First-principles data

1. YAl7N8 (Cm), interstitial H, in the growth that favours it most: r²SCAN with HSE06 band edges energy of defect formation with the Fermi level at the gap centre 1.18 eV
2. Cu5Sn2S7 (C2), (001) surface, ending in Cu over S and, on the other side, ending in S over Cu: r2SCAN meta-GGA average surface energy 0.53 J/m2, isotropic part of the mean tensile surface stress -0.1 N/m
3. (101)-oriented HfFeSi surface (Pnma), HfSi-terminated, with Hf beneath: r2SCAN meta-GGA Δz of surface Hf (positive away from the slab center) -0.16 angstrom, Δz of surface Si (positive away from the slab center) 0.06 angstrom
4. RbZn₄(BO₃)₃ (P2/c), zinc-site dysprosium (DyZn), Wyckoff position 4g (0.21, 0.33, 0.56), chemical potential limit giving the lowest defect formation energy: r²SCAN with HSE06 band edges ΔEf(q = +1) with the Fermi energy at the VBM -1.43 eV
5. Sr3Cr2O8 (R-3m), (10-11) surface, ending in Sr over O and, on the other side, ending in Sr over Sr and O: r2SCAN meta-GGA average surface energy 0.70 J/m2, isotropic part of the mean tensile surface stress 0.1 N/m
6. (101̄0)-oriented TiTaGaC surface (P6₃mc), terminated by Ga (out of TiTaGa), with TiTa (out of TiTaGa) and 2 C beneath: r2SCAN meta-GGA Δz of surface Ga (positive away from the slab center) -0.25 angstrom
7. Zn4P6N12Se (I-43m), (100) surface, ending in 4 N over 2 Zn and, on the other side, ending in 2 N over P4Se: r2SCAN meta-GGA average surface energy 2.43 J/m2, isotropic part of the mean tensile surface stress -0.6 N/m
8. Ti₆O (P3̄1c), dilute limit of Si doping: r2SCAN meta-GGA (remark: it replaces Ti) ΔH_sol at saturation 1.78 eV, ΔV -3.3 Å³ per solute atom
9. monoclinic barium orthotitanate, oxygen-site fluorine (FO), on the 4e position, fractional coordinates 0.28, 0.01, 0.57: r²SCAN with HSE06 band edges (remark: further charges may be stable) PL FWHM (300 K, hole capture, initial charge 0) 0.74 eV
10. (100)-oriented Heusler Co₂TiAl surface, terminated by 2 Co, with TiAl beneath and, on the other side, TiAl-terminated, with 2 Co beneath: r2SCAN meta-GGA average surface energy 2.94 J/m2, isotropic part of the mean tensile surface stress 3.1 N/m
11. (010)-oriented nickel chromate surface (Cmcm), terminated by 2 O, with Cr beneath, from the bulk band edges: r²SCAN+U valence band maximum below the vacuum level 8.83 eV
12. Cu2BeSnS4 (I-42m), Cu on Be's site: r²SCAN with HSE06 band edges number of unpaired electrons (q = 0) 1, number of unpaired electrons (q = -1) 0.00
13. lithium calcium germanate (I4̄2m), calcium-site sodium (NaCa): r²SCAN with HSE06 band edges (remark: further charges may be stable) number of unpaired electrons (q = 0) 1, number of unpaired electrons (q = -1) 0.00
14. 1T-zirconium(IV) sulfide, sulfur-site oxygen (OS), Δμ at the growth limit of lowest defect ΔHf: r²SCAN+rVV10 with HSE06 band edges ΔEf(q = 0) with the Fermi energy at the VBM 0.71 eV
15. CaTiTeO₆ (P312), oxygen-site fluorine (FO): r²SCAN with HSE06 band edges number of unpaired electrons (q = +1) 0.00, number of unpaired electrons (q = 0) 1, number of unpaired electrons (q = -1) 0.00
16. chalcopyrite MgSnAs₂ (I4̄2d), antisite tin on the magnesium sublattice (SnMg): r²SCAN+rVV10 with HSE06 band edges zero-phonon line for hole capture in charge state +1 1.04 eV, relaxation energy for hole capture in charge state +1 0.15 eV, mean phonon energy ħω for hole capture at q = +1 21 meV, lower-bound estimate of the Huang–Rhys parameter S for hole trapping in charge state +1 7.3, classical hole capture barrier from the configuration coordinate diagram (initial charge +1) 1.27 eV, luminescence band maximum for radiative capture of a hole by the defect with charge +1 0.89 eV
17. Ba₃(VO)₂(PO₄)₄ (P1̄), vacant oxygen site (Va(O)), Wyckoff position 2i (0.47, 0.02, 0.19): DD-RSH-CAM (remark: further charges may be stable) E(1+/2+) - E_VBM 0.94 eV, E_CBM - E(1+/2+) 4.37 eV
18. (101̄)-oriented CaBi₂O₄ surface (C2/m), O-terminated, with O and Bi beneath: r2SCAN meta-GGA computed forbidden gap width at the crystal surface 2.24 eV
19. (0001)-oriented Zr₂N₂S surface (P6₃/mmc), terminated by a half layer of S, with Zr beneath: r2SCAN meta-GGA Δz of surface S (positive away from the slab center) -0.19 angstrom
20. CsErS₂ (P6₃/mmc), Csᵢ migration, ion charge: 1, path: the easiest: HSE06 on a learned potential's paths migration energy 0.16 eV
21. TlAlGeS₃ (P2₁/m), germanium-site gallium (GaGe), Δμ at the growth limit of lowest defect ΔHf: r²SCAN with HSE06 band edges ΔEf(q = -1) with the Fermi energy at the VBM 1.26 eV
22. (101̄4)-oriented CoSnF₆ surface (R3̄), terminated by a half layer of F, with a half layer of F and CoSnF₂ beneath, from the bulk band edges: r²SCAN+U valence band maximum below the vacuum level 8.97 eV
23. dibarium trisilicate (P2₁/c), silicon-site phosphorus (PSi), 4e (0.15, 0.18, 0.39), under optimal growth conditions for forming this defect: r²SCAN with HSE06 band edges (remark: further charges may be stable) energy of defect formation with the Fermi level at the gap centre 0.15 eV
24. Ba₂MgAs₂ (Cmc2₁), barium-site lanthanum (LaBa), Wyckoff position 4a at (0, 0.04, 0), chemical potentials most favourable to the defect: r²SCAN+rVV10 with HSE06 band edges energy of defect formation with the Fermi level at the gap centre -0.19 eV